Simulation summary

When C3H5AuClN (P21/m, No. 11) is calculated with MACE-MPA-0+D3(BJ) (machine-learned potential) (remark: doubtful: it relaxed to a cell whose proportions differ from the given one's by over 8%), the formation energy per atom is -0.21 eV per atom. We ran HSE06+D3(BJ) on TaMoS2Se2 (R3m) (remark: doubtful: it includes the strain energy of another functional's geometry) and found that its formation energy per atom is -0.96 eV per atom.